DFT results

| Crystal | Space group | Case | Method | Remark | Result |
|---|---|---|---|---|---|
| Fe3Co | P4/mmm | (112) slab | r²SCAN | - | workfunction 4.23 eV |
| TiWFe4Al2 | I41/amd | - | r²SCAN | - | shear modulus 163 GPa; Young's modulus of elasticity 398 GPa |
| Sr4GeTe2 | Pnma | - | r²SCAN+rVV10 | - | shear modulus 18 GPa; Young's modulus of elasticity 45 GPa |
| CaNiGe | P21/c | (100) surface, no spin | r²SCAN | - | γ_surf 0.77 J/m² |
| Se2S | C2 | H in an interstitial position | the study of a defect (r²SCAN+rVV10, against HSE06's band edges) | - | defect formation energy at mid-gap under the most favorable growth conditions 1.36 eV |
| ordered AcGa0.5Al0.5O3 | P4/mmm | - | r²SCAN | - | ΔE_f -3.28 eV atom⁻¹ |
| In7SiCAs7S32 | P1 | (-111) slab | r²SCAN+rVV10 | may be polar | γ_surf 0.39 J/m² |
| LiMgZn2GaO5 | P21 | - | r²SCAN | - | ΔE_f -2.11 eV atom⁻¹ |
| Tl2Nb4O11 | C2 | - | r²SCAN+rVV10 | - | ΔE_f -2.58 eV atom⁻¹ |
| Li3InSb2 | I-42d | - | r²SCAN+rVV10 | - | total magnetic moment per atom 0.00 μB per atom |
| CsKMo3O10 | Pnma | - | r²SCAN+U+rVV10, with faces that a learned potential relaxed and DFT didn't | - | 5 nm particle formation energy from slabs optimized with a machine learning potential rather than DFT -2.014 eV atom⁻¹ |
| Cs2CaLu4Te8 | Pmma | - | r²SCAN+rVV10 | - | bulk modulus B 34 GPa |
| Ta2NF7 | C2/m | - | HSE06 | - | computed smallest valence-to-conduction band separation at the same k-point 3.91 eV; bandgap calculated with spin–orbit coupling (SOC) 3.85 eV; D_calc 5.59 g/cm^3; signed distance to the hull of all other phases (positive above) 69 meV per atom |
| Tl2Ag7Zn16Al7Te32 | Cmm2 | no spin | HSEsol | - | D_calc 5.70 g/cm^3 |
| OsPtAg | R-3m | (0001) slab, sites: 2 | the study of adsorption in the RPA (on RPBE's orbitals and structures) | - | ΔE_RPA(top − best non-top site) for CO -0.21 eV |
| CsCeZnSe2S | Cmcm | - | r²SCAN | - | largest atomic magnetic moment 1.01 μB; magnetic polarization J 0.00 T; energy advantage of parallel spin alignment over the best alternative arrangement -1 meV per magnetic atom |